Simulation summary

Q: What does rev-vdW-DF2 give for AlH₃_ads → AlH₂_ads + H_ads on aluminum-terminated RuAl(100) (remark: this method missed its lab check)?
A: The energy barrier for the surface reaction from the adsorbed initial state is 0.83 eV and the energy of the activated complex relative to the reactant in the gas phase is -1.58 eV.